First-principles data

bare TiN(100), O atom (bonded to H, and to Ti of the surface) of intact adsorbed OH, coverage 0.86 per nm²
functional: r2SCAN on r2SCAN+rVV10 geometries
ground-state Bader charge of O: -1.24 e
QTAIM charge of O in the presence of the core hole, including the hole's charge: -0.81 e
Bader electrons gained by the adsorbate upon core-hole creation (overestimates the charge transfer): 0.45

a free-standing (100) film of 4 cation layers cut from monoclinic (P21/c) HfO2, bare
functional: LDA on r2SCAN+rVV10 geometries
remark: not checked against measurements
E_surf (mean of both faces): 2.03 J m-2
ΔE vs. bulk monoclinic (P21/c): 861.0 meV per cation
magnitude of the vacuum-level offset between the two faces: 0.00 eV

the aqueous equilibrium [Si(C2HO4)(OH)3(H2O)] + C2H2O4 ⇌ [Si(C2O4)2(H2O)2] + 2 H2O, ligand, in any protonation state: oxalate
functional: ωB97M-V/SMD//B3LYP-D4 with 12 explicit outer waters
remark: not checked against measurements, and ωB97M-V/SMD's mean absolute error on binding constants is 1.8 log units
decadic logarithm of K_eq at 25 °C: 8.0
standard molar Gibbs energy of reaction at 25 °C: -45.8 kJ mol⁻¹

elementary step CHC* + * → C2* + H* on Ru(10-15)
functional: r2SCAN+rVV10//rev-vdW-DF2
remark: not checked against measurements
ΔE_rxn (species adsorbed separately): -0.11 eV

Si (elemental silicon), H-Te pair (H_i–Te_Si), charge +1, atom: Si with 3 Si at 2.34 to 2.35 Å and 1 Te at 2.59 Å, 2.6 Å from the defect
functional: HSE06 ΔSCF on r2SCAN geometries
remark: such values missed their lab check; one k-point can split like atoms by about 0.3 eV; the frozen core may make Si's shifts 10 to 20% too large
Si 2p BE shift vs. pristine crystal: 0.93 eV

Mo(CH3NCH2)_ads → Mo_ads + CH3NCH2_ads on molybdenum (321)
functional: RPBE//rev-vdW-DF2
remark: an earlier saddle may be higher
energy barrier for the surface reaction from the adsorbed initial state: 0.36 eV

HCl(ads) on Cl-precovered Ir(111) with an Cl areal density of 6.8 × 10^14 cm⁻², A = 1.03 nm²
functional: optB88-vdW//rev-vdW-DF2
remark: the same calculation in rev-vdW-DF2 missed its lab check on clean surfaces; an adsorbed state may be short-lived; it binds differently on the clean surface
change in adsorbate binding energy from the clean surface (positive = weakened, negative = strengthened): -0.07 eV

ZrO2 (amorphous), one Ar atom, most stable location in one simulation box, center-to-nearest-atom distance in undisturbed glass: 2.24 Å, shortest contact: Ar···O 2.59 Å
functional: r2SCAN+rVV10
remark: not checked against measurements; a learned potential made the glass
incorporation energy E_inc (free-gas reference, negative means bound): 1.16 eV
ZPE correction to the solution energy: 0.04 eV